DFT results

Ni (Fm-3m), Zr on Ni's site | RPBE | local moment on the solute: -0.2 μB | change in the total moment from the defect: -4.0 μB
GaN(0001), with OH on three in four of the top Ga atoms and H2O on the rest, butanethiol adsorbed, 1.05 nm² cell, gas at 10 Pa | transition-state theory on ωB97M-V//r2SCAN+rVV10 (remark: not checked against measurements; the polar slab has an unscreened field; the slab has a lower form) | log10 of the equilibrium fractional coverage by the intact molecule, ignoring reactions (250 °C): -8.2
GaAu (Pnma), r2SCAN cell and atomic positions, with c > a > b | r2SCAN + Boltzmann transport with a constant mean free path (remark: not checked against measurements) | transverse orbital magnetoresistance Δρ/ρ (averaged over three axes, with field times mean free path at 100 T nm): 1.9 % | transverse orbital magnetoresistance Δρ/ρ (averaged over three axes, with field times mean free path at 1000 T nm): 44 % | longitudinal orbital magnetoresistance Δρ/ρ (averaged over three axes, with field times mean free path at 100 T nm): 0.85 % | longitudinal orbital magnetoresistance Δρ/ρ (averaged over three axes, with field times mean free path at 1000 T nm): 16 %
amorphous InGaZnO_x (In/Ga/Zn molar ratio 5/1/6), Zn atom (neighbours O at 1.91, 1.93, 1.97 and 2.33 Å; nearest metal Zn at 2.84 Å; 2.9 Å from the defect) at interstitial H (charge +1; as a hydroxyl; nearest metals Zn at 2.6 Å, In at 2.7 Å, In at 2.7 Å, In at 2.9 Å and Zn at 2.9 Å) | HSE06 ΔSCF on r2SCAN geometries (remark: not checked against measurements; a learned potential made the glass; without the cell's charged background, about 0.2 eV higher per unit of positive charge) | core-level Zn 2p binding-energy shift (relative to its element's mean in the defect-free film): 0.16 eV
amorphous InGaZnO_x (In/Ga/Zn molar ratio 5/1/3), hydroxyl's H at interstitial H (charge -1; with two electrons trapped on metals) | HSE06 on r2SCAN geometries (remark: such values missed their lab check, which had only other elements; a learned potential made the glass; most sites may ionize in a larger cell; some sites aren't minima in HSE06; most sites include a lasting rearrangement of the glass; most sites are probably less stable than at charge +1) | size of the quadrupole coupling C_Q of ²H (mean over 16 sites): 0.202 MHz | size of the quadrupole coupling C_Q of ²H (lowest of 16 sites): 0.064 MHz | size of the quadrupole coupling C_Q of ²H (highest of 16 sites): 0.277 MHz | scatter (1σ) of the size of the quadrupole coupling C_Q of ²H (over 16 sites): 0.055 MHz | size of the quadrupole coupling C_Q of ²H (mean over the 6 sites where its O is bonded to 2 In and 1 Zn): 0.211 MHz | size of the quadrupole coupling C_Q of ²H (mean over the 3 sites where its O is bonded to 3 In): 0.227 MHz
reaction SiCH3* + H* → CH4* + Si* on Si-terminated Mo3Si(110) | rev-vdW-DF2 (remark: this method missed its lab check) | activation barrier from the separately adsorbed reactants: 1.78 eV
a-Si3N4 with 4.3 NH2/nm² and 4.3 NH/nm², reaction NH2* + pyrrole → NC4H4* + NH3, surface cell area 1.16 nm² | optB88-vdW//r2SCAN+rVV10 (remark: r2SCAN+rVV10 missed its lab check on barriers; its edge-sharing tetrahedra may be unusually reactive; one patch of a glass that a learned potential made; the slab has a lower form) | activation barrier (from the adsorbed state): 1.56 eV | transition-state energy (relative to the separated reactants): 0.75 eV
adsorbed Mo(c-CCHCHCHCHCH)(C6H6) on Mo(111) | rev-vdW-DF2 | net Bader charge on the adsorbate: -1.65 e | work function change on adsorption (one adsorbate per 1.55 nm²): -0.50 eV | highest harmonic wavenumber of the adsorbate: 3090 cm-1
H2O on trimethylsilylated α-cristobalite SiO2(101) (2.4 OSiMe3 and 2.4 OH per nm²), intact molecule, surface coverage 0.61 nm^-2 | r2SCAN+rVV10 (remark: one of several forms of this termination) | net Bader charge on the adsorbate: 0.01 e | vacuum level shift on adsorption: 0.02 eV
SiH(CH3)2 on Pt(111) | rev-vdW-DF2 (remark: some starts fell apart, so it may be short-lived) | net Bader charge on the adsorbate: 0.60 e | work function change on adsorption (one adsorbate per 1.29 nm²): -0.44 eV | highest harmonic wavenumber of the adsorbate: 3006 cm-1
Cu2O(100) with 5.6 bridging OH per nm² (a model of copper's native oxide), reaction HfCl4 → HfCl3* + Cl* at a full inhibitor layer of 3-hexyne (bound by hexyne + H* → C6H11*; 2.8 per nm²), less one molecule per cell,, 1.43 nm² cell | r2SCAN+rVV10 (remark: not checked against measurements) | reaction energy (from the separated reactants to the adsorbed products): -1.76 eV
Ru(0001), with a quarter layer of O in hcp hollows (2×2), surface Ru atom (bonded to O and 9 Ru, and to Br of the adsorbate; 1.1 Å below the adsorbate-free surface's top heavy atom; one of 3 alike) beside reacted HBr (split into Br (on Ru) and H (on Ru)), coverage 0.99 per nm² | r2SCAN ΔSCF on r2SCAN+rVV10 geometries (remark: other products may be lower) | core-level Ru 3d5/2 binding energy (from the Fermi level, calibrated to one measured line): 280.20 eV | core-level Ru 3d5/2 binding-energy shift (relative to the substrate's own line): 0.21 eV | initial-state part of the Ru 3d5/2 shift (relative to the substrate's own line): 0.25 eV | final-state (screening) part of the Ru 3d5/2 shift (relative to the substrate's own line): -0.04 eV
WC (tungsten monocarbide) (P-6m2), Li replacing W (Li_W), rich conditions defined by equilibrium with the elemental solids or by vacancy formation energies falling to zero, other intermetallic or compound phases disregarded | DFT (r2SCAN) (remark: not checked against measurements) | solution energy (W-rich, Li from bulk Li): 4.27 eV | solution energy (C-rich, Li from bulk Li): 3.81 eV
reaction AlH(hfac)* → Al(hfac)* + H* on Al-terminated θ-CuAl2(001), hfac: hexafluoroacetylacetonate | RPBE//rev-vdW-DF2 (remark: the saddle has no imaginary mode on a rigid slab) | activation barrier from the adsorbed reactant: 0.81 eV
single hydrogen atom at an oxygen vacancy site in amorphous In-Ga-Zn oxide, cation ratio In:Ga:Zn = 1:2:1, defect charge 0, H bridging two Ga at 1.58 and 1.99 Å, H to nearest O 2.66 Å | DFT (r2SCAN) (remark: a learned potential made the glass) | Bader charge of H: -0.43 e
N on O's site in amorphous InGaZnO4, at an O site originally bonded to Ga at 1.81 Å, Zn at 2.00 Å, In at 2.10 Å, Fermi level at the conduction band minimum, against ½N2 and ½O2 | DD-PBE0 (remark: a learned potential made the glass; not checked against measurements, and a related check on crystals missed; a single hole may be bound too weakly; one site in one model) | formation energy (charge 0): 4.85 eV
gaseous SeH(NEtMe), name: (ethylmethylamido)hydridoselenium | r2SCAN-D4//ωB97X-D3(BJ) (remark: not checked against measurements; the ion is at best metastable) | adiabatic ionization energy: 7.36 eV
heavily doped Ge (Fd-3m) with Al substituting for 1.56% of the host atoms (6.8×10²⁰ cm⁻³), periodic dopants in charge state q = 0, undoped lattice parameters from r2SCAN, w/o SOC, CB edge taken as Ec(L) | DFT (r2SCAN) (remark: not checked against measurements) | Fermi level below the valence band edge (undoped host with as many holes in jellium): 0.327 eV
HfO2 with the monoclinic P21/c structure, Al acceptors on 6.25% of the cation sublattice, O-site vacancies (1.56%) providing charge compensation, zero pressure, one Hf30Al2O63 SQS | DFT (r2SCAN) (remark: not checked against measurements) | shortest edge of the pseudocubic cell: 5.111 Å | middle edge of the pseudocubic cell: 5.140 Å | longest edge of the pseudocubic cell: 5.297 Å
a-Ta2O5 (4.7 OH/nm²), reaction O-H* + MoO2(acac)2 → O-MoO2(acac)* + Hacac (MoO2(acac)2 = bis(acetylacetonato)dioxomolybdenum), lateral cell area 1.27 nm², under 10 Pa of gas | transition-state theory on optB88-vdW//r2SCAN+rVV10 (remark: r2SCAN+rVV10 missed its lab check on sticking probabilities; a higher saddle may lie on the way; a lower path may exist; one patch of a glass that a learned potential made; the slab has a lower form) | log10 of the net rate per site in s⁻¹, ignoring competing reactions (150 °C): 4.2 | log10 of the net rate per site in s⁻¹, ignoring competing reactions (250 °C): 4.1 | log10 of the net rate per site in s⁻¹, ignoring competing reactions (350 °C): 4.1 | log10 of the net rate per site in s⁻¹, ignoring competing reactions (450 °C): 4.0
pair of neutral Cl and Hg atoms in vacuum, state: lowest found, energy reference: free atoms | scalar-relativistic LDA (remark: not checked against measurements) | interaction energy (0.3 Å apart): 7915.4 eV | interaction energy (0.35 Å apart): 5331.4 eV | interaction energy (0.4 Å apart): 3701.8 eV | interaction energy (0.45 Å apart): 2626.4 eV | interaction energy (0.5 Å apart): 1907.3 eV | interaction energy (0.6 Å apart): 1074.6 eV
Cl substituting for Si at the coincidence interface of B20 CoSi(001) with bcc Ta(110), one solute atom per 1.15 nm², matched at 6:15 surface cells, rotated by 1°, Ta strained by 2.7% and -3.2% | RPBE (remark: not checked against measurements; an idealized interface, with no sites tried inside the Ta; the interface was relaxed in a higher electronic state) | segregation energy from a substitutional site in bulk CoSi (negative if bound) (most stable site): -2.28 eV
the reaction Rh(C2H4)2(Cp)* → Rh(C2H4)2* + (Cp)* on Si-terminated MnP-type RhSi(011) (axes b < a < c) | r2SCAN+rVV10//rev-vdW-DF2 (remark: this method puts whole depositions too far uphill) | reaction energy (each species adsorbed separately): -1.79 eV
C_Ta defect at a depth of 3.3 Å in N-terminated ε-TaN(10-11), C displaced from the lattice site after relaxation | rev-vdW-DF2 (remark: this method missed its lab check on pure metals) | substitution energy (C taken from gaseous CH4 minus 2 H2, Ta returned to solid Ta): 6.60 eV